Cs2PbSnI3Cl3 (Pmmm, #47); PET-OMat-S (machine-learned potential) (remark: doubtful: the cell and its end members may not have kept one structure); mixing energy relative to Cs2PbSnCl6 and Cs2PbSnI6 in the P4/mmm structure: 31.16 meV per atom